First-principles data

Calculations on an N atom (bonded to H, C and Si, and to Mg of the surface; one of 2 alike) of intact adsorbed SiH2(NHtBu)2 on pristine MgO(100) (coverage 0.71 per nm²) with r2SCAN ΔSCF on r2SCAN+rVV10 geometries (remark: not checked against measurements) yield a core-level N 1s binding-energy shift (relative to N bonded to H, C and Si in gaseous SiH2(NHtBu)2) of -0.92 eV, an initial-state part of the N 1s shift (relative to N bonded to H, C and Si in gaseous SiH2(NHtBu)2) of 0.19 eV and a final-state (screening) part of the N 1s shift (relative to N bonded to H, C and Si in gaseous SiH2(NHtBu)2) of -1.11 eV.